Relaxed structures from a DFT study of interstitial Ga at the 30° Shockley partial in Si (Fd-3m)

They can include metastable forms and reference structures, such as a clean host or a free molecule. Learned potentials proposed many of the starting structures, and made any amorphous part.

The defect in the perfect supercell (GaSi576, charge +1), relaxed in r2SCAN:
577
Lattice="20.0042 -18.8602 0 20.0042 18.8602 0 0 0 15.3993" pbc="T T T"
Si 20.003 -16.5 0.001
Si 22.226 -15.717 0.001
Si 15.56 -13.35 0.001
Si 22.223 -13.36 0.001
Si 17.783 -12.568 0.001
Si 24.446 -12.577 0.002
Si 11.114 -10.211 0
Si 17.781 -10.212 0
Si 24.436 -10.219 0.004
Si 13.336 -9.427 0
Si 20.004 -9.428 0
Si 26.656 -9.431 0.011
Si 13.336 -7.071 0
Si 20.004 -7.072 0
Si 26.664 -7.072 0.001
Si 8.891 -6.286 0
Si 15.559 -6.287 0
Si 22.226 -6.285 0
Si 28.886 -6.282 0.021
Si 8.89 -3.929 0
Si 15.56 -3.93 0
Si 22.227 -3.928 0
Si 35.561 -3.919 0.002
Si 4.444 -3.144 0
Si 11.113 -3.146 0
Si 17.783 -3.146 0
Si 24.449 -3.141 0.001
Si 31.095 -3.071 0.039
Si 4.443 -0.788 0
Si 11.113 -0.789 0
Si 17.784 -0.789 0
Si 24.45 -0.783 0
Si 37.787 -0.779 0.001
Si 31.106 -0.728 0.02
Si 0.002 0.002 0.001
Si 6.666 -0.005 0
Si 13.337 -0.007 0
Si 20.006 -0.002 0
Si 26.671 0.005 0.001
Si 33.343 0.02 0.005
Si 13.338 2.35 0.001
Si 6.663 2.351 0.001
Si 20.007 2.355 0
Si 26.672 2.363 0
Si 33.342 2.375 0.003
Si 8.887 3.132 0.001
Si 15.562 3.13 0.001
Si 22.228 3.143 0
Si 28.892 3.155 0.002
Si 35.566 3.155 0.002
Si 8.88 5.488 0.003
Si 15.568 5.486 0.006
Si 22.229 5.5 0
Si 28.894 5.511 0
Si 11.11 6.253 0.005
Si 17.787 6.279 0.002
Si 24.451 6.288 0
Si 31.117 6.293 0
Si 11.1 8.609 0.023
Si 17.79 8.636 0.005
Si 24.451 8.645 0
Si 20.01 9.429 0.001
Si 26.673 9.434 0
Si 20.008 11.786 0.002
Si 26.672 11.79 0
Si 22.229 12.574 0
Si 22.226 14.931 0
Si 17.784 15.721 0
Si 13.367 9.368 0.052
Si 13.37 11.767 0.058
Si 18.893 -15.714 1.926
Si 18.891 -13.357 1.925
Si 25.556 -13.364 1.926
Si 14.448 -12.567 1.926
Si 21.114 -12.573 1.926
Si 14.447 -10.211 1.925
Si 21.11 -10.216 1.927
Si 27.774 -10.225 1.928
Si 10.002 -9.427 1.925
Si 16.67 -9.428 1.925
Si 23.331 -9.43 1.929
Si 10.002 -7.07 1.925
Si 16.671 -7.071 1.925
Si 23.334 -7.073 1.926
Si 30.001 -7.082 1.935
Si 12.225 -6.286 1.925
Si 18.893 -6.287 1.925
Si 25.556 -6.285 1.928
Si 32.215 -6.281 1.941
Si 5.556 -3.928 1.925
Si 12.225 -3.93 1.925
Si 18.894 -3.931 1.924
Si 25.56 -3.927 1.925
Si 32.232 -3.918 1.924
Si 7.779 -3.145 1.925
Si 14.448 -3.146 1.925
Si 21.116 -3.143 1.925
Si 27.782 -3.139 1.927
Si 34.454 -3.135 1.928
Si 1.111 -0.784 1.926
Si 7.778 -0.788 1.925
Si 14.449 -0.79 1.925
Si 21.117 -0.787 1.925
Si 27.783 -0.778 1.926
Si 34.453 -0.776 1.926
Si 3.334 0 1.925
Si 10.001 -0.006 1.925
Si 16.672 -0.007 1.925
Si 23.339 0.001 1.925
Si 29.995 0.034 1.942
Si 36.676 0.006 1.926
Si 16.674 2.349 1.927
Si 3.332 2.357 1.926
Si 10.001 2.351 1.926
Si 23.34 2.358 1.925
Si 30.001 2.384 1.933
Si 36.674 2.363 1.926
Si 5.555 3.14 1.926
Si 12.225 3.13 1.927
Si 18.895 3.139 1.926
Si 25.561 3.147 1.926
Si 32.229 3.156 1.928
Si 12.228 5.486 1.934
Si 18.898 5.496 1.927
Si 25.562 5.504 1.925
Si 32.229 5.511 1.926
Si 7.775 6.279 1.928
Si 14.456 6.252 1.937
Si 21.119 6.285 1.925
Si 27.783 6.293 1.926
Si 21.12 8.643 1.926
Si 27.784 8.649 1.925
Si 9.992 9.421 1.939
Si 16.689 9.428 1.932
Si 23.341 9.431 1.925
Si 16.677 11.788 1.931
Si 23.339 11.788 1.926
Si 18.899 12.576 1.926
Si 25.561 12.575 1.925
Si 18.894 14.934 1.926
Si 21.117 15.719 1.925
Si 14.487 8.601 1.985
Si 13.336 -7.071 3.85
Si 20.003 -7.073 3.85
Si 8.891 -6.285 3.85
Si 15.559 -6.287 3.85
Si 8.89 -3.929 3.85
Si 15.56 -3.931 3.85
Si 22.227 -3.929 3.85
Si 28.895 -3.927 3.85
Si 4.445 -3.143 3.85
Si 11.113 -3.146 3.85
Si 17.783 -3.148 3.849
Si 17.785 -0.792 3.849
Si 20.006 -0.002 3.85
Si 20.007 2.355 3.85
Si 22.228 3.143 3.85
Si 22.23 5.5 3.85
Si 24.451 6.289 3.85
Si 24.452 8.646 3.849
Si 26.673 9.435 3.849
Si 26.672 11.791 3.849
Si 20.003 -16.501 3.85
Si 22.226 -15.717 3.85
Si 15.558 -13.355 3.85
Si 22.224 -13.36 3.85
Si 17.781 -12.571 3.85
Si 24.447 -12.575 3.851
Si 11.113 -10.21 3.85
Si 17.779 -10.214 3.85
Si 24.445 -10.218 3.851
Si 13.336 -9.427 3.85
Si 20.001 -9.43 3.851
Si 26.667 -9.432 3.852
Si 26.669 -7.074 3.851
Si 22.225 -6.286 3.851
Si 28.889 -6.285 3.855
Si 35.565 -3.925 3.851
Si 24.449 -3.141 3.851
Si 31.116 -3.137 3.851
Si 4.445 -0.786 3.85
Si 11.114 -0.789 3.85
Si 24.449 -0.784 3.85
Si 31.117 -0.777 3.85
Si 37.786 -0.782 3.85
Si 0.001 0.002 3.85
Si 6.668 -0.002 3.85
Si 13.337 -0.007 3.85
Si 26.67 0.004 3.851
Si 33.34 0.007 3.851
Si 13.339 2.349 3.852
Si 6.666 2.355 3.85
Si 26.672 2.362 3.851
Si 33.34 2.365 3.85
Si 8.89 3.138 3.85
Si 15.564 3.127 3.855
Si 35.563 3.148 3.85
Si 28.89 3.159 3.857
Si 8.889 5.495 3.851
Si 15.569 5.481 3.861
Si 28.893 5.514 3.853
Si 11.112 6.278 3.853
Si 17.786 6.282 3.851
Si 31.117 6.294 3.851
Si 11.116 8.634 3.855
Si 17.794 8.64 3.857
Si 13.335 9.428 3.861
Si 20.014 9.43 3.853
Si 13.341 11.787 3.855
Si 20.008 11.787 3.852
Si 15.561 12.578 3.851
Si 22.229 12.575 3.85
Si 22.227 14.932 3.85
Si 17.783 15.721 3.85
Si 18.892 -15.715 5.775
Si 18.892 -13.358 5.775
Si 25.559 -13.362 5.775
Si 14.447 -12.57 5.775
Si 21.114 -12.573 5.775
Si 14.446 -10.213 5.775
Si 21.113 -10.216 5.775
Si 27.781 -10.22 5.775
Si 10.002 -9.425 5.775
Si 16.668 -9.429 5.775
Si 23.335 -9.43 5.775
Si 10.002 -7.069 5.775
Si 16.67 -7.072 5.775
Si 23.336 -7.073 5.775
Si 30.007 -7.075 5.775
Si 12.225 -6.286 5.775
Si 18.892 -6.287 5.775
Si 25.558 -6.286 5.775
Si 32.226 -6.283 5.775
Si 5.556 -3.928 5.775
Si 12.225 -3.93 5.775
Si 18.894 -3.931 5.775
Si 25.561 -3.928 5.775
Si 32.23 -3.924 5.775
Si 7.779 -3.144 5.775
Si 14.448 -3.147 5.775
Si 21.116 -3.144 5.775
Si 27.782 -3.141 5.775
Si 34.452 -3.138 5.775
Si 1.111 -0.785 5.775
Si 7.779 -0.787 5.775
Si 14.45 -0.791 5.775
Si 21.116 -0.787 5.775
Si 27.784 -0.783 5.775
Si 34.452 -0.78 5.775
Si 3.334 0 5.775
Si 10.002 -0.004 5.775
Si 16.674 -0.012 5.775
Si 23.337 0.001 5.775
Si 30.005 0.006 5.775
Si 36.675 0.004 5.775
Si 16.678 2.342 5.775
Si 3.333 2.357 5.775
Si 10.002 2.353 5.775
Si 23.339 2.358 5.775
Si 30.006 2.365 5.775
Si 36.674 2.362 5.775
Si 5.555 3.141 5.775
Si 12.225 3.135 5.775
Si 18.896 3.139 5.775
Si 25.56 3.146 5.775
Si 32.228 3.15 5.775
Si 12.227 5.491 5.775
Si 18.899 5.496 5.775
Si 25.561 5.504 5.775
Si 32.228 5.507 5.775
Si 7.777 6.283 5.775
Si 14.449 6.279 5.775
Si 21.12 6.285 5.775
Si 27.78 6.299 5.775
Si 14.454 8.638 5.775
Si 21.125 8.643 5.775
Si 27.782 8.653 5.775
Si 9.999 9.428 5.775
Si 16.674 9.43 5.775
Si 23.344 9.432 5.775
Si 16.674 11.787 5.775
Si 23.34 11.789 5.775
Si 18.895 12.576 5.775
Si 25.562 12.576 5.775
Si 18.894 14.933 5.775
Si 21.116 15.719 5.775
Si 20.003 -16.501 7.699
Si 22.226 -15.717 7.699
Si 15.558 -13.355 7.699
Si 22.224 -13.36 7.699
Si 17.781 -12.571 7.699
Si 24.447 -12.575 7.699
Si 11.113 -10.21 7.699
Si 17.779 -10.214 7.699
Si 24.445 -10.218 7.699
Si 13.336 -9.427 7.699
Si 20.001 -9.43 7.698
Si 26.667 -9.432 7.697
Si 13.336 -7.071 7.7
Si 20.003 -7.073 7.699
Si 26.669 -7.074 7.699
Si 8.891 -6.285 7.7
Si 15.559 -6.287 7.7
Si 22.225 -6.286 7.699
Si 28.889 -6.285 7.694
Si 8.89 -3.929 7.7
Si 15.56 -3.931 7.7
Si 22.227 -3.929 7.7
Si 28.895 -3.927 7.7
Si 35.565 -3.925 7.698
Si 4.445 -3.143 7.7
Si 11.113 -3.146 7.7
Si 17.783 -3.147 7.7
Si 24.449 -3.141 7.699
Si 31.116 -3.137 7.699
Si 4.445 -0.786 7.699
Si 11.114 -0.789 7.699
Si 17.785 -0.792 7.7
Si 24.449 -0.784 7.699
Si 31.117 -0.777 7.699
Si 37.786 -0.782 7.699
Si 0.001 0.002 7.699
Si 6.668 -0.002 7.699
Si 13.337 -0.007 7.699
Si 20.006 -0.003 7.7
Si 26.67 0.004 7.698
Si 33.34 0.007 7.699
Si 13.339 2.349 7.697
Si 6.666 2.355 7.699
Si 20.007 2.354 7.7
Si 26.672 2.362 7.699
Si 33.34 2.365 7.699
Si 8.89 3.138 7.699
Si 15.564 3.127 7.695
Si 22.228 3.143 7.7
Si 35.563 3.148 7.699
Si 28.89 3.159 7.693
Si 8.889 5.495 7.698
Si 15.569 5.481 7.689
Si 22.23 5.5 7.7
Si 28.892 5.514 7.696
Si 11.112 6.277 7.697
Si 17.786 6.282 7.699
Si 24.451 6.289 7.7
Si 31.117 6.294 7.698
Si 11.116 8.634 7.694
Si 17.794 8.64 7.693
Si 24.453 8.646 7.7
Si 13.334 9.428 7.688
Si 20.014 9.43 7.697
Si 26.673 9.435 7.701
Si 13.341 11.787 7.695
Si 20.008 11.787 7.698
Si 26.672 11.791 7.7
Si 15.561 12.578 7.698
Si 22.229 12.575 7.699
Si 22.227 14.932 7.7
Si 17.783 15.721 7.699
Si 18.893 -15.714 9.624
Si 18.891 -13.357 9.624
Si 25.556 -13.364 9.623
Si 14.448 -12.567 9.623
Si 21.114 -12.573 9.623
Si 14.447 -10.211 9.624
Si 21.11 -10.216 9.623
Si 27.774 -10.225 9.622
Si 10.002 -9.427 9.625
Si 16.67 -9.428 9.624
Si 23.331 -9.43 9.621
Si 10.002 -7.07 9.625
Si 16.671 -7.071 9.624
Si 23.334 -7.073 9.624
Si 30.001 -7.082 9.615
Si 12.225 -6.286 9.625
Si 18.893 -6.287 9.625
Si 25.556 -6.285 9.621
Si 32.214 -6.281 9.608
Si 5.556 -3.928 9.625
Si 12.225 -3.93 9.624
Si 18.894 -3.931 9.625
Si 25.56 -3.927 9.624
Si 32.232 -3.918 9.626
Si 7.779 -3.145 9.624
Si 14.448 -3.146 9.625
Si 21.116 -3.143 9.624
Si 27.782 -3.139 9.623
Si 34.454 -3.135 9.621
Si 1.111 -0.784 9.624
Si 7.778 -0.788 9.624
Si 14.449 -0.79 9.624
Si 21.117 -0.787 9.625
Si 27.783 -0.778 9.623
Si 34.453 -0.776 9.623
Si 3.334 0 9.624
Si 10.001 -0.006 9.624
Si 16.672 -0.007 9.624
Si 23.339 0.001 9.624
Si 29.995 0.034 9.607
Si 36.676 0.006 9.624
Si 16.674 2.349 9.623
Si 3.332 2.356 9.624
Si 10.001 2.351 9.623
Si 23.34 2.358 9.625
Si 30.001 2.384 9.616
Si 36.674 2.363 9.624
Si 5.555 3.139 9.624
Si 12.225 3.13 9.623
Si 18.895 3.139 9.624
Si 25.561 3.147 9.624
Si 32.229 3.156 9.622
Si 12.228 5.486 9.616
Si 18.898 5.496 9.623
Si 25.562 5.504 9.624
Si 32.229 5.511 9.623
Si 7.775 6.279 9.622
Si 14.456 6.253 9.613
Si 21.119 6.285 9.624
Si 27.783 6.293 9.624
Si 14.486 8.601 9.566
Si 21.12 8.643 9.623
Si 27.784 8.649 9.625
Si 9.992 9.421 9.61
Si 16.689 9.428 9.618
Si 23.341 9.431 9.625
Si 16.677 11.787 9.618
Si 23.339 11.788 9.624
Si 18.899 12.576 9.623
Si 25.561 12.575 9.625
Si 18.894 14.934 9.624
Si 21.116 15.719 9.625
Si 20.003 -16.5 11.549
Si 22.226 -15.717 11.549
Si 15.56 -13.35 11.548
Si 22.223 -13.36 11.548
Si 17.783 -12.568 11.549
Si 24.446 -12.577 11.548
Si 11.114 -10.211 11.549
Si 17.781 -10.212 11.549
Si 24.437 -10.219 11.545
Si 13.336 -9.427 11.549
Si 20.004 -9.428 11.549
Si 26.656 -9.431 11.538
Si 13.336 -7.071 11.549
Si 20.004 -7.072 11.55
Si 26.663 -7.072 11.548
Si 8.89 -6.286 11.549
Si 15.559 -6.287 11.549
Si 22.226 -6.285 11.549
Si 28.886 -6.282 11.528
Si 8.89 -3.929 11.549
Si 15.56 -3.93 11.549
Si 22.227 -3.928 11.549
Si 35.561 -3.919 11.548
Si 4.444 -3.144 11.549
Si 11.113 -3.146 11.549
Si 17.783 -3.146 11.549
Si 24.449 -3.141 11.549
Si 31.095 -3.071 11.51
Si 4.443 -0.788 11.549
Si 11.113 -0.789 11.549
Si 17.784 -0.789 11.549
Si 24.45 -0.783 11.549
Si 37.787 -0.779 11.549
Si 31.106 -0.728 11.529
Si 0.002 0.002 11.549
Si 6.666 -0.005 11.549
Si 13.337 -0.007 11.549
Si 20.006 -0.002 11.549
Si 26.671 0.006 11.549
Si 33.343 0.021 11.545
Si 13.338 2.35 11.548
Si 6.663 2.351 11.549
Si 20.007 2.355 11.549
Si 26.672 2.363 11.549
Si 33.342 2.375 11.547
Si 8.887 3.131 11.549
Si 15.562 3.131 11.548
Si 22.228 3.143 11.549
Si 28.892 3.155 11.548
Si 35.566 3.155 11.548
Si 8.88 5.488 11.547
Si 15.568 5.487 11.544
Si 22.229 5.5 11.549
Si 28.894 5.511 11.549
Si 11.11 6.253 11.544
Si 17.787 6.279 11.548
Si 24.451 6.288 11.549
Si 31.117 6.293 11.549
Si 11.099 8.608 11.526
Si 17.79 8.636 11.544
Si 24.451 8.645 11.549
Si 13.367 9.368 11.498
Si 20.01 9.429 11.549
Si 26.673 9.434 11.549
Si 13.37 11.768 11.492
Si 20.008 11.786 11.548
Si 26.672 11.79 11.549
Si 22.229 12.574 11.549
Si 22.226 14.931 11.549
Si 17.784 15.721 11.549
Si 28.895 -3.918 11.552
Si 15.582 12.578 11.553
Si 18.902 -15.703 13.474
Si 25.544 -13.376 13.474
Si 18.896 -13.349 13.474
Si 14.448 -12.568 13.474
Si 21.118 -12.569 13.474
Si 27.709 -10.257 13.474
Si 14.447 -10.211 13.474
Si 21.115 -10.213 13.474
Si 10.002 -9.427 13.474
Si 16.67 -9.428 13.474
Si 23.336 -9.428 13.474
Si 10.002 -7.07 13.474
Si 16.67 -7.071 13.474
Si 23.337 -7.071 13.474
Si 29.939 -7.092 13.474
Si 12.225 -6.286 13.474
Si 18.893 -6.287 13.474
Si 25.558 -6.282 13.474
Ga 32.229 -5.953 13.474
Si 5.556 -3.929 13.474
Si 12.225 -3.93 13.474
Si 18.894 -3.93 13.474
Si 25.559 -3.926 13.474
Si 32.229 -3.636 13.474
Si 7.779 -3.145 13.474
Si 14.448 -3.146 13.474
Si 21.116 -3.143 13.474
Si 27.78 -3.135 13.474
Si 34.497 -3.072 13.475
Si 1.108 -0.787 13.474
Si 7.778 -0.789 13.474
Si 14.449 -0.79 13.474
Si 21.117 -0.786 13.474
Si 27.783 -0.777 13.474
Si 34.475 -0.728 13.474
Si 3.331 -0.005 13.474
Si 10.001 -0.006 13.474
Si 16.672 -0.006 13.474
Si 23.338 0.001 13.474
Si 30.001 0.021 13.474
Si 36.695 0.033 13.474
Si 3.326 2.351 13.474
Si 10 2.35 13.474
Si 16.674 2.35 13.474
Si 23.34 2.359 13.474
Si 30.004 2.375 13.474
Si 36.684 2.383 13.474
Si 5.549 3.13 13.474
Si 12.225 3.129 13.474
Si 18.895 3.139 13.475
Si 25.561 3.147 13.475
Si 32.229 3.153 13.475
Si 12.225 5.484 13.475
Si 18.897 5.496 13.475
Si 25.562 5.504 13.474
Si 32.229 5.509 13.474
Si 7.762 6.254 13.474
Si 14.454 6.253 13.475
Si 21.119 6.285 13.475
Si 27.783 6.294 13.474
Si 14.476 8.608 13.475
Si 21.119 8.642 13.474
Si 27.784 8.65 13.474
Si 9.94 9.368 13.474
Si 16.689 9.421 13.475
Si 23.34 9.431 13.474
Si 12.224 10.572 13.475
Si 16.683 11.778 13.474
Si 23.339 11.788 13.474
Si 18.902 12.574 13.474
Si 25.561 12.575 13.474
Si 18.892 14.932 13.474
Si 21.115 15.716 13.474
Si 28.895 -3.918 15.397
Si 15.582 12.578 15.396
